Calculated properties

## ZnO (zinc monoxide), vacancy-vacancy pair (V_{Zn}–V_{O}), charge +1, spin 1/2, about C1 symmetry, nucleus: Zn with 4 O at 1.93 to 2.00 Å, 2.0 Å from the atom with the most spin, the lower in isotropic coupling's size of 2 such
r²SCAN on HSE06 geometries results
C_Q(⁶⁷Zn): 14.0 MHz
atomic spin population (Voronoi partitioning): 0.010 electrons